[DFT (r2SCAN)] ordered In0.5Ga0.5As, PKA on the In sublattice, ZB with CuAu ordering, 4 As nearest neighbours, 144-atom cell, 0 K, PKA direction ~3° off [-1-1-1], 67° off the nearest-neighbour bond, straight-line miss distance 2.1 Å at the As atom 4.3 Å ahead, single run at 9.09 eV (remark: not checked against measurements): stored energy of the relaxed damage = 4.80 eV
[PBEsol on r²SCAN geometries] AlAs [F-43m, no. 216], PKA on the Al sublattice, primary knock-on atom with 4 bonds to As, given 11.9 eV of kinetic energy roughly 3° from [110], 38° from head-on with a bonded neighbor, aimed 0.2 Å wide of the Al atom 4.0 Å ahead, one 144-atom simulation at 0 K (remark: not checked against measurements): stored energy of the relaxed damage = 4.61 eV
[PBEsol on r²SCAN geometries] BN [F-43m], recoiling B atom, bonded to 4 N, 184-atom cell at 0 K, kicked about 3° off [-1-1-1], 68° from pointing at a bonded neighbour, on a line that passes 0.2 Å from the N atom 4.7 Å ahead, one trajectory after a recoil of 61.6 eV (remark: not checked against measurements): stored energy of the relaxed damage = 14.06 eV
[HSE06 on r²SCAN geometries] Al2O3, PKA on the Al sublattice, corundum, CN = 6 (O), 190 atoms, 0 K, one run with E_PKA = 39.1 eV, direction [0.22 -0.47 0.25 1], 41° off a PKA-to-ligand vector, impact parameter b = 0.7 Å to Al 2.6 Å ahead (remark: not checked against measurements): stored energy of the relaxed damage = 3.57 eV